DFT results

Calculations on Si substituting for Al (site 2 of 3) in Sr2AuAg3Al4 (C222) (1 in 12) with r2SCAN+SOC yield a substitution energy of 0.32 eV.